Computed values

Within r²SCAN, tetragonal La<sub>4</sub>Co<sub>2</sub>Rh [I-42d, tetragonal] is found to have a states at the Fermi level per eV per atom of its element (La 5d) of 0.72, a states at the Fermi level per eV per atom of its element (La 4f) of 0.075, a states at the Fermi level per eV per atom of its element (Co 3d) of 0.60 and a states at the Fermi level per eV per atom of its element (Rh 4d) of 0.24.
tetragonal FePd<sub>6</sub>Pt<sub>2</sub> [P4<sub>2</sub>/mnm, tetragonal] was studied in r²SCAN, where its mean Bader charge (Fe) equals 0.97 e, its mean Bader charge (Pd) equals -0.04 e and its mean Bader charge (Pt) equals -0.38 e.
Within r2SCAN+rVV10, RbLaTiS4 [P21/m] is found to have an electron mass (along b) of 1.3 m_e, an electron mass (along c) of 3.2 m_e and an electron mass (normal to the bc plane) of 11 m_e.
Within r2SCAN+rVV10 shifted to the HSE06 gap, tetragonal Ag<sub>2</sub>MgSiSe<sub>4</sub> [I-42m, tetragonal] is found to have a refractive index at 589 nm (across c) of 2.66 and a refractive index at 589 nm (along c) of 2.78.
Within r²SCAN, orthorhombic Zr<sub>3</sub>MnN [Cmcm, orthorhombic] is found to have a shear modulus of 76.3 GPa, a Young's modulus of 189 GPa, a Poisson ratio of 0.24, a density of 6.58 g/cm³, a hydrostatic bulk modulus of 119 GPa and a universal anisotropy index of 0.12.
Within r²SCAN, HfMo2 [Fd-3m] is found to have an elastic constant (C11) of 288 GPa, an elastic constant (C12) of 164 GPa and an elastic constant (C44) of 77.7 GPa.
Within r²SCAN, Ca5Au2Sb [I4/mcm] is found to have a volume of 29 Å³/atom.
Within r²SCAN, Sr3PdAu2 [Cmmm] is found to have an interband ε2 (0.5 eV) of 28, an interband ε2 (0.75 eV) of 6.6, an interband ε2 (1 eV) of 3.4, an interband ε2 (1.25 eV) of 6.6, an interband ε2 (1.5 eV) of 15 and an interband ε2 (2 eV) of 10.
Ba2SrCa [Pmmm] was studied in r²SCAN, where its reflectance (450 nm) equals 50 %, its reflectance (550 nm) equals 56 %, its reflectance (633 nm) equals 58 % and its reflectance (650 nm) equals 59 %.
Within r²SCAN, monoclinic NaThO(AsO4) [C2/c, #15] is found to have a quadrupole coupling size (Th) of 3137 MHz, a highest NQR line (Th) of 928 MHz, a field gradient Vzz (As) of -1.56 ×10²¹ V/m², a field gradient's asymmetry (As) of 0.66, a quadrupole coupling size (As) of 11.7 MHz and a highest NQR line (As) of 6.28 MHz.
hexagonal intermetallic Hf6AlBi2 [P-62m, #189] was studied in r²SCAN, where its states at the Fermi level per eV per atom of its element (Hf 5d) equals 0.25, its states at the Fermi level per eV per atom of its element (Al 3p) equals 0.027, its states at the Fermi level per eV per atom of its element (Bi 6s) equals 0.001 and its states at the Fermi level per eV per atom of its element (Bi 6p) equals 0.018.
monoclinic La<sub>2</sub>InN<sub>3</sub> [C2/c, monoclinic] was studied in r²SCAN, where its bulk over shear modulus equals 2.00, its longitudinal sound speed equals 4.79 km/s, its transverse sound speed equals 2.62 km/s, its mean sound speed equals 2.93 km/s, its Debye temperature equals 336 K and its minimum lattice thermal conductivity equals 0.83 W/(m K).
Within r²SCAN, Na2Hg(HF2)F4 [Pnnm] is found to have a net moment of 0.1 μB/atom.
Within r²SCAN, tetragonal Nb<sub>4</sub>Ir<sub>5</sub>In [P4/mmm, tetragonal] is found to have a mean Bader charge (Nb) of 1.28 e, a mean Bader charge (Ir) of -1.17 e and a mean Bader charge (In) of 0.71 e.
Fe3Co2Ni3 [Immm] was studied in r²SCAN, where its nearest neighbours (Fe–Co) equals 2.46 Å, its nearest neighbours (Co–Ni) equals 2.49 Å and its nearest neighbours (Fe–Ni) equals 2.49 Å.
tetragonal TiVCu<sub>4</sub>In<sub>2</sub> [P4/mmm, tetragonal] was studied in r²SCAN, where its volume equals 15 Å³/atom.
Within r2SCAN+rVV10, monoclinic C<sub>15</sub>H<sub>18</sub>ClF<sub>2</sub>NO [C2, monoclinic] is found to have a volume of 9 Å³/atom.
Within r2SCAN+rVV10, orthorhombic GdSI [Pmmn, orthorhombic] is found to have a hole mass (along c) of 0.78 m_e, a hole mass (along a) of 1.4 m_e and a hole mass (along b) of 1.4 m_e.
Within r²SCAN, orthorhombic YMgAlS<sub>4</sub> [Imma, orthorhombic] is found to have an electron density of states mass of 0.36 m_e, an effective density of conduction states at 300 K of 5.5e+18 per cm³, a distance to the next conduction band of 1.24 eV, a hole mass of 1.3 m_e, a hole density of states mass of 2.0 m_e and an effective density of valence states at 300 K of 7.1e+19 per cm³.
orthorhombic Sr<sub>4</sub>InSnN<sub>2</sub> [Amm2, orthorhombic] was studied in r2SCAN+rVV10, where its plasma frequency equals 2.86 eV, its rms Fermi velocity equals 5.61 ×10⁵ m/s, its resistivity times mean free path equals 38.6 ×10⁻¹⁶ Ω m², its lowest plasma frequency equals 0.35 eV, its highest plasma frequency equals 4.50 eV and its resistivity times mean free path along best axis equals 17.5 ×10⁻¹⁶ Ω m².
Fr4KCl5 [Immm] was studied in r2SCAN + SOC, where its valence spin splitting equals 0.00 meV, its valence spin splitting coefficient α equals 0.00 eV Å, its conduction spin splitting equals 0.00 meV and its conduction spin splitting coefficient α equals 0.00 eV Å.
Within r²SCAN, monoclinic AuScAs<sub>2</sub>O<sub>7</sub> [C2, monoclinic] is found to have a bulk over shear modulus of 2.29, a longitudinal sound speed of 5.06 km/s, a transverse sound speed of 2.66 km/s, a mean sound speed of 2.97 km/s, a Debye temperature of 374 K and a minimum lattice thermal conductivity of 1.0 W/(m K).
Within r2SCAN+rVV10, monoclinic BiInS<sub>2</sub> [P2, monoclinic] is found to have an absorption of a small sphere in water (400 to 700 nm) of 18 μm²/μm³ and an absorption of a small sphere in water (700 to 1350 nm) of 11 μm²/μm³.
Within r²SCAN, cubic La<sub>2</sub>CuGa [Fm-3m, cubic] is found to have an elastic constant (C11) of 74.1 GPa, an elastic constant (C12) of 43.4 GPa and an elastic constant (C44) of 22.1 GPa.
Within r2SCAN+rVV10, monoclinic K<sub>2</sub>OsBr<sub>4</sub>Cl<sub>2</sub> [C2/m, monoclinic] is found to have an energy of formation of -1.2 eV/atom.
Within r²SCAN, tetragonal PtIn<sub>4</sub> [P4/mmm, tetragonal] is found to have a volume of 25 Å³/atom.
Within r2SCAN+U, trigonal RbInUCl<sub>6</sub> [P-31c, trigonal] is found to have a volume of 37 Å³/atom.
Within r2SCAN+rVV10, C14H28Li4O20 [P-1] is found to have a mean Bader basin volume (Li) of 3.2 Å³, a mean Bader basin volume (H) of 2.4 Å³, a mean Bader basin volume (C) of 8.3 Å³ and a mean Bader basin volume (O) of 18.3 Å³.
Within r²SCAN, cubic IrAgZn<sub>2</sub> [Fm-3m, cubic] is found to have a volume of 14 Å³/atom.
Within r2SCAN+rVV10, tetragonal Ba<sub>7</sub>AgBi<sub>2</sub>O<sub>2</sub> [I4/mmm, tetragonal] is found to have an energy of formation of -1.5 eV/atom.
monoclinic RbRa<sub>4</sub>O<sub>5</sub> [C2/m, monoclinic] was studied in HSE, where its sizes of the largest moments within atomic spheres (O) equals 0.27 μB.
monoclinic VTeSe<sub>4</sub> [C2/m, monoclinic] was studied in r2SCAN+rVV10, where its mean Bader basin volume (V) equals 10.4 Å³, its mean Bader basin volume (Te) equals 20.8 Å³ and its mean Bader basin volume (Se) equals 28.7 Å³.